First-principles data

- Ni₃Al in Fm3̄m, no. 225: DFT-PBE a-axis length 5.671 Å, ρ 7.397 g/cm3, mean nearest-neighbor separation 2.455 Å; vs experimental value: Ni3Al (Pm-3m): density = 7.5 g/cm³
- NaHgSc₂Te₄ in P4/mmm, no. 123: AM05 ΔEf -0.83 eV per atom
- MnCuSb in F-43m: optB86b-vdW (remark: not the ground state) V/N 18.3 Å³/atom
- NbMo₃N₄ in P2/m, no. 10: DFT-PBEsol (remark: doubtful: it includes the strain energy of another functional's geometry) ΔEf -0.79 eV per atom
- Ba₂TiSnO₆ in Fm3̄m, no. 225: DFT (LDA) V/N 12.9 Å³/atom
- ordered W₀.₂₅Mo₀.₇₅O₃ in Pm, no. 6, [010]–[100] shear strain: +1.5%: DFT (LDA) calculated Eg^dir 2.144 eV
- SrMnSi2 in I4/mmm: DFT-PBE ρ 3.864 g/cm3, mean nearest-neighbor separation 2.660 Å, a-axis length 3.850 Å, cell parameter along the c axis 23.05 Å, mean distance between the silicon site and the 4 closest atoms 2.532 Å
- 3R-MoSe2 in R3m: GFN1-xTB (tight binding) (remark: doubtful: it relaxed to a cell whose proportions differ from the given one's by over 8%) V/N 20.2 Å³/atom
- Sc₂InGaO₆ in R3, no. 146, uniaxial [112̄0] strain of +2.4%, laterally clamped: DFT-PBEsol uniaxial stress (tension positive) 7.220 GPa
- ordered InSe₀.₅S₀.₅ in P6₃mc, no. 186: PBE+D3(BJ) V/N 27.7 Å³/atom
- Y₃Si₆N₁₁ in P4bm, no. 100: PET-OMAD-S (machine-learned potential) V/N 11.9 Å³/atom
- PtSn₂ in P3̄m1, no. 164: PBE+D3(BJ) C13 66.48 GPa, C33 126.5 GPa, C44 34.26 GPa, isotropic Poisson ratio (VRH) 0.359, polycrystalline P-wave velocity 3.041 km s⁻¹, transverse sound velocity vt of the polycrystalline aggregate 1.428 km s⁻¹